First-principles data

| crystal | space group | case | theory | remark | result |
|---|---|---|---|---|---|
| Zn2SnO4 | P4122 | interstitial Cl | r2SCAN | - | closest chlorine–oxygen distance, charge state +1 1.71 Å; closest chlorine–zinc distance, charge state -1 2.23 Å |
| ferroelectric LiNbO3 | R3c | interstitial Cl | HSE06 | the guest may have taken a host atom's site; this charge state isn't settled | closest chlorine–oxygen distance, charge state +5 1.49 Å; closest chlorine–oxygen distance, charge state +3 1.59 Å; closest chlorine–oxygen distance, charge state +1 1.66 Å |
| α-Al2O3 | R-3c | interstitial Cl | r2SCAN | - | closest chlorine–oxygen distance, charge state +3 1.76 Å |
| bixbyite indium sesquioxide | Ia-3 | Cl_i | HSE06 | - | closest chlorine–oxygen distance, charge state +3 1.57 Å; closest chlorine–oxygen distance, charge state +1 1.80 Å; closest chlorine–indium distance, charge state -1 2.44 Å |
| paratellurite (tellurium(IV) oxide) | - | Cl_i | HSE06 | - | closest chlorine–oxygen distance, charge state +1 1.68 Å; closest chlorine–oxygen distance, charge state -1 2.56 Å |
| LiNbO3-type lithium metatantalate | - | Cl_i | r2SCAN | the guest may have taken a host atom's site | closest chlorine–oxygen distance, charge state +3 1.63 Å; closest chlorine–oxygen distance, charge state +2 1.67 Å; closest chlorine–oxygen distance, charge state +1 1.76 Å |
| B-tantalum(V) oxide | C2/c | Cl_i | r2SCAN | this charge state isn't settled | closest chlorine–oxygen distance, charge state +5 1.52 Å; closest chlorine–oxygen distance, charge state +3 1.62 Å |
| hexagonal La2O3 | P-3m1 | interstitial Cl | HSE06 | this charge state isn't settled | closest chlorine–oxygen distance, charge state -1 2.66 Å |
| monoclinic zirconium oxide | - | Cl_i | HSE06 | - | closest chlorine–oxygen distance, charge state +3 1.81 Å; closest chlorine–oxygen distance, charge state +1 1.85 Å; closest chlorine–oxygen distance, charge state -1 2.46 Å |
| YAG (yttrium aluminium garnet) | Ia-3d | Cl_i | HSE06 | - | closest chlorine–oxygen distance, charge state +3 1.63 Å; closest chlorine–oxygen distance, charge state +1 1.66 Å |